{"compound": "K₂ZnSnTe₄", "space_group": "I4̄2m, tetragonal", "system": "temperature: 300", "method": "Boltzmann equation in the hybrid HSE06", "average lattice thermal conductivity at 300 K from the Boltzmann transport equation (HSE06) [W m-1 K-1]": 1.00, "lattice thermal conductivity along the least conductive direction at 300 K (BTE, HSE06) [W m-1 K-1]": 0.53, "κph anisotropy ratio (max/min, 300 K, HSE06-BTE)": 3.69, "mean relative phonon linewidth at 300 K (BTE, HSE06) [%]": 3.50, "wave-like tunneling fraction of κL at 300 K from the Boltzmann transport equation with HSE06 [%]": 8.00}
{"compound": "LiBiSiS₄", "space_group": "P4/nnc, tetragonal", "method": "DFT (r2SCAN)", "ΔEf [eV atom⁻¹]": -0.8}
{"compound": "AcTaO₄", "space_group": "P2₁/c, monoclinic", "method": "hybrid DFT (HSE06)", "theoretical electronic band gap [eV]": 5.0}
{"compound": "ScNbO₄ (scandium niobate)", "space_group": "I4₁/a, tetragonal", "system": "(3 1 0) slab", "method": "DFT (r2SCAN)", "surface energy [J m-2]": 1.2}
{"compound": "MgGe", "space_group": "P4/mmm, tetragonal", "method": "DFT (r2SCAN)", "crystallographic density Dx [g/cm³]": 4.29, "decomposition energy ΔEd (compound minus competing phases) [meV/atom]": 219, "crystal binding energy relative to isolated atoms [eV atom⁻¹]": 2.84, "N(EF) [per eV per atom]": 0.34}
{"compound": "K₃TmO₃", "space_group": "C2/m, monoclinic", "method": "hybrid DFT (HSE06)", "ΔEf [eV atom⁻¹]": -2.0}
{"compound": "Li₂CaGe₂Te₄", "space_group": "R3̄m, rhombohedral", "method": "r²SCAN+rVV10", "magnetic moment [μB per atom]": 0.0}
{"compound": "MgTi₂N₃", "space_group": "C2/m, monoclinic", "method": "Meep, on r²SCAN", "wire-grid polarizer extinction ratio at 248 nm [dB]": 44.1, "TM transmittance of the wire-grid polarizer at 248 nm [%]": 39}